First-principles data

Q: What does rev-vdW-DF2 give for adsorbed CH3N(CH3)CH2C(CH3)O on θ-CuAl2(101) with mixed Al/Cu termination?
A: The change in zero-point energy upon adsorption is 0.07 eV, the adsorbate net charge from Bader charge analysis is -1.38 e, the ΔWF on adsorption, 1.41 nm² per adsorbate is -0.93 eV and the highest-frequency harmonic mode of the adsorbate is 3040 cm-1.

Q: What does rev-vdW-DF2 give for cyclo[CH2CH2CH2CH2CH2]* on Rh(100)?
A: The change in zero-point energy upon adsorption is -0.08 eV, the adsorbate net charge from Bader charge analysis is 0.03 e, the ΔWF on adsorption, 1.16 nm² per adsorbate is -0.62 eV and the highest-frequency harmonic mode of the adsorbate is 2999 cm-1.

Task: estimate the rev-vdW-DF2 result for a CH3CH2CH2N(CH3)CH3 surface species on NiSi(010) with Ni and Si in the outermost layer (axis lengths b < a < c).
Answer: change in zero-point energy upon adsorption 0.05 eV, adsorbate net charge from Bader charge analysis -0.05 e, ΔWF on adsorption, 1.16 nm² per adsorbate -1.24 eV and highest-frequency harmonic mode of the adsorbate 3028 cm-1

Task: estimate the rev-vdW-DF2 result for surface-bound Ni(CH2CHCH2)2 on aluminum-terminated Ni2Al3(10-11) (remark: some starts fell apart, so it may be short-lived).
Answer: change in zero-point energy upon adsorption -0.04 eV, adsorbate net charge from Bader charge analysis -2.80 e, ΔWF on adsorption, 1.21 nm² per adsorbate -0.14 eV and highest-frequency harmonic mode of the adsorbate 3125 cm-1

Task: estimate the rev-vdW-DF2 result for CH3Br on Al-terminated ZrAl3(110) with the ZrAl₃-type (D0₂₃) structure.
Answer: change in zero-point energy upon adsorption 0.01 eV, adsorbate net charge from Bader charge analysis -0.06 e, ΔWF on adsorption, 1.47 nm² per adsorbate -0.40 eV and highest-frequency harmonic mode of the adsorbate 3108 cm-1